Simulation summary

| Compound | Space group | Case | Method | Remark | Result |
|---|---|---|---|---|---|
| Mo_1 on Au(100) | - | - | RPBE | the same calculation in r2SCAN+rVV10 missed its lab check on metal adatoms; the adatom is metastable, as it's lower once it enters or rearranges the surface; functionals disagree on its spin | adsorption energy relative to the free atom (negative = bound) -2.562 eV |
| BH3 adsorbed on the Ni (111) facet | - | - | RPBE//rev-vdW-DF2 | the same calculation in rev-vdW-DF2 missed its lab check | surface binding energy of the adsorbate, Eb (negative if bound) -1.65 eV |
| P at the (11-23)[1-100] symmetric tilt grain boundary in hcp Ru | - | one solute atom per 0.83 nm² | r2SCAN | only its sign was checked against measurements; the host has moments that may be an artifact | ΔW_sep per solute atom (Rice-Wang), solute at the most stable site of either fracture surface, negative for embrittlement -1.62 eV; change in work of separation per unit area (solute at its most stable site on either fracture surface) -0.31 J/m² |
| rock-salt TiN | Fm-3m | H migration by the interstitial mechanism, path: the lowest for long-range travel | RPBE | a rival form or path lies close; not checked against measurements | lowest eigenvalue of the saddle-point elastic dipole tensor relative to the orientation-averaged ground state (positive for lattice expansion) -0.4 eV; second-largest eigenvalue of the migration dipole tensor P_sad − ⟨Pgs⟩, ground state averaged over its orientations, positive sign for dilation 0.5 eV; highest principal value of the activation elastic dipole tensor (saddle point minus orientation-averaged ground state, positive for expansion) 0.5 eV |
| ordered Hf0.5Zr0.5O2 | Pc | carbon-hydrogen pair (C_{O}–H_{i}), polar orthorhombic phase, Hf and Zr in alternate (001) planes, charge -1, on the O site with 2 Hf at 2.12 to 2.24 Å and 2 Zr at 2.15 to 2.26 Å, atom: Hf with 6 O at 2.04 to 2.27 Å, 1 C at 2.18 Å and 1 H at 2.18 Å, 2.2 Å from the defect | PBEsol ΔSCF on r²SCAN geometries | such values missed their lab check, which had only other elements; the frozen core may make Hf's shifts 10 to 20% too large | ΔBE(Hf 4f) vs. defect-free bulk -0.68 eV |
| the gas-phase reaction TeI2 + H2O → TeI(OH) + HI | - | - | ωB97M-V//PBE0-D3(BJ) | not checked against measurements; the barrier from the reactants' complex may be much higher | enthalpy of activation at 298 K (one step, relative to separated reactants) 142.6 kJ mol⁻¹; apparent Gibbs free energy barrier of the single step at 298 K and 1 bar, relative to infinitely separated reactants 186 kJ mol⁻¹; apparent Gibbs free energy barrier of the single step at 500 K and 1 bar, relative to infinitely separated reactants 217 kJ mol⁻¹; apparent Gibbs free energy barrier of the single step at 700 K and 1 bar, relative to infinitely separated reactants 248 kJ mol⁻¹ |
| short-circuited capacitor of (100)-oriented tetragonal ZrO2 (space group P42/nmc) with (110)-oriented molybdenum electrodes | - | 8 cation planes thick, clamped to the polar phase's lattice, pseudocubic indices, fourfold axis in the plane along the polar phase's long axis, bcc Mo strained to fit the film, abrupt single-domain model | PBEsol with a finer k-mesh on r²SCAN+rVV10 geometries | the same calculation in HSE06 missed its lab check | (φn,top + φn,bottom)/2 0.69 eV; p-type SBH (average of both contacts) 3.35 eV |
| tungsten (W) | Im-3m | under uniaxial compression along [111], all other stress components relaxed | r2SCAN | - | lateral strain normal to both the load axis and [1-10] at 0.8% axial compression 0.2 %; lateral strain normal to both the load axis and [1-10] at 2% axial compression 0.6 %; lateral strain normal to both the load axis and [1-10] at 4% axial compression 1.2 %; lateral strain normal to both the load axis and [1-10] at 6% axial compression 1.8 %; lateral strain normal to both the load axis and [1-10] at 8% axial compression 2.3 %; lateral strain normal to both the load axis and [1-10] at 10% axial compression 2.9 % |
| methylated amorphous SiO2 (a model of SiOCH), with 2.8 Si-CH3 and 1.4 OH per nm² | - | reaction O-H* + Ru(dmbd)(CO)3 → O-Ru(CO)3(dmbd·H)* (Ru(dmbd)(CO)3 = tricarbonyl(2,3-dimethylbutadiene)ruthenium), 1.45 nm² cell, gas at 10 Pa | transition-state theory on HSE06-D3(BJ)//r²SCAN+rVV10 | r2SCAN+rVV10 missed its lab check on sticking probabilities; a lower path may exist; one patch of a glass that a learned potential made; the slab may have a lower form | activation energy for reaction out of the adsorbed state from the Arrhenius equation at 250 °C 1.20 eV; log10(k/s⁻¹) from the adsorbed state at 250 °C 0.5; log10 of the backward rate constant (s⁻¹) at 250 °C 2.2; log10 of the forward rate per site in s⁻¹ at 250 °C, ignoring the reverse reaction -7.7 |
| monoclinic MoO2 | P21/c | - | rev-vdW-DF2 | - | minimum Mo-Mo distance 2.499 Å; minimum Mo-O distance 1.972 Å; minimum O-O distance 2.715 Å |
| amorphous In-Ga-Zn oxide (In:Ga:Zn = 1:3:2) | - | In atom (bonded to 6 O; 2.74 Å from the defect) at interstitial H (charge +1; as a hydroxyl; nearest metals Zn at 2.4 Å, Ga at 2.4 Å, In at 2.7 Å, Zn at 3.1 Å and In at 3.1 Å) | r2SCAN | not checked against measurements; a learned potential made the glass; without the cell's charged background, about 0.2 eV higher per unit of positive charge; with the core hole its sign may differ | ΔEB(In 1s, initial state) with respect to the pristine-film In average 0.27 eV; initial-state contribution to the In 1s binding energy shift, referenced to the same atom with no defect present 0.09 eV |
| Co(0001) substrate with a pseudomorphic Ni coating | - | θ = 3 ML | r²SCAN+rVV10 | - | workfunction 4.93 eV; d_min between first-ML atoms and substrate Co 2.47 Å; first-layer Bader charge per atom -0.07 e; magnitude of the topmost atomic layer's Hirshfeld magnetic moment per atom (spin only) 0.81 μ_B; d-band center of the topmost atomic layer (EF = 0) -1.85 eV |
| unsupported 3-cation-layer (001) slab cleaved from ferroelectric o-HfO2 (Pca21) | - | without surface passivation, polar axis along [001] | HSE06 on r²SCAN+rVV10 geometries | not checked against measurements; includes the effect of the field from its faces' net charge; it may have no barrier to the lower form; only metastable | slab energy in excess of the bulk crystal divided by the total area of both surfaces 2.269 J/m²; ΔE vs. bulk monoclinic (P21/c) 1309.5 meV per cation |
| silicon (Si) | Fd-3m | substitutional In on the Si site at the (111) intrinsic stacking fault, defect charge 0, associated charge carrier included, high-doping limit | HSE06 on r²SCAN geometries (VASP) | not checked against measurements; the cell has little or no gap | ΔE_seg (site adjacent to the fault plane, nearest position, negative = segregation favored) -0.197 eV |
| gas-phase reaction Ru(nacnac)2 → Ru(nacnac) + nacnac | - | nacnac: N,N'-dimethyl-2,4-pentanediiminato | a collision-limit estimate on ωB97M-V//PBE0-D3(BJ) | not checked against measurements; a ground state's spin is unsure | log10 k∞ (s⁻¹), upper bound, 200 °C -22.4; log10 k∞ (s⁻¹), upper bound, 300 °C -14.6; log10 k∞ (s⁻¹), upper bound, 400 °C -9.1 |
| the aqueous cleavage of the Si-O bond of Si(OSiH3)(CH3)2-OSiH3 (a cluster model of a low-k organosilicate) by acid hydrolysis with H3O⁺ | - | 3 further explicit waters, etchant at 1 mol/L, associative path | ωB97M-V/C-PCM//B3LYP-D4 | this method missed its lab check; the change with temperature is unreliable; probably too high, as the hydronium must stay beside the bond | log10 of the per-bond transition state theory rate in s⁻¹ at 80 °C in 1 M etchant -2.0; log10 of the per-bond transition state theory rate in s⁻¹ at 160 °C in 1 M etchant -0.8 |